{"compound": "CaPt3P", "space_group": "P4/nmm, #129", "method": "r2SCAN", "density of states at the Fermi level [per eV per atom]": 0.46}